[mBEEF] Ba2LaFeO6 (Fm-3m) (remark: not the ground state): max. atomic spin moment m_s = 2.541 μB